Task: estimate the transition-state theory on r2SCAN+rVV10 result for ZrCl4 adsorbed on a full inhibitor layer of (dimethylamino)trimethylsilane (bound by SiMe3(NMe2) + H* → SiC3H9* + C2H7N; 2.5 per nm²) on amorphous HfO2 with 6.7 OH/nm² (1.19 nm² supercell) (remark: not checked against measurements; one patch of a glass that a learned potential made; with estimated vibrations).
Answer: Arrhenius activation energy for molecular desorption (250 °C) 1.21 eV, log10 of the prefactor of molecular desorption in s⁻¹ at 250 °C 19.0, log10(k_des/s⁻¹) for molecular desorption at 150 °C 4.6, log10(k_des/s⁻¹) for molecular desorption at 250 °C 7.3 and log10(k_des/s⁻¹) for molecular desorption at 350 °C 9.2